Within RPA@r²SCAN, ZrWN2 (P-6m2) is found to have a ΔEf of -0.73 eV atom⁻¹.
Al₃InS₄Se₂ (Cm) was studied in optB88-vdW, where its ΔEf equals -1.06 eV atom⁻¹.
Within SCAN, TaTi₃Si₈ (C222) (remark: doubtful: it includes the strain energy of another functional's geometry) is found to have a ΔEf of -0.50 eV atom⁻¹.
Cr₂RuIr₅ (I4/mmm) was studied in r²SCAN (remark: doubtful), where its ΔEf equals -0.21 eV atom⁻¹.
Within GGA-PBEsol, CrCo₃Ni (Cm) (remark: doubtful) is found to have a ΔEf of 0.03 eV atom⁻¹.
Within r²SCAN, K₃Na₂AgTe₃ (Amm2) is found to have a ΔEf of -1.02 eV atom⁻¹.
LuInNb₂O₈ (Cm) was studied in HSE, where its ΔEf equals -2.75 eV atom⁻¹.
Within r²SCAN, Ag₂Te₂Se (C2/m) is found to have a ΔEf of -0.01 eV atom⁻¹.